Computed values

r2SCAN gives the In-Pd pair (In on Cu's site and Pd on Cu's site) in Cu (space group Fm-3m) (108-site supercell, 2.63 Å apart, on lattice sites 2.53 Å apart, sharing 4 host neighbours) (remark: this method missed its lab check on indium's pairs in Cu and Ag) a binding energy (positive if they attract) of 0.088 eV. r²SCAN+rVV10 predicts that one Mg atom on free-standing monolayer 1H-MoSe2 with one Mo vacancy (remark: this method missed its lab check) has a binding energy (at its deepest site, against the free atom, positive if bound) of 5.06 eV, an energy relative to bulk Mg (at its deepest site) of -3.25 eV and an energy relative to an adatom on the pristine sheet (at its deepest site) of -4.63 eV.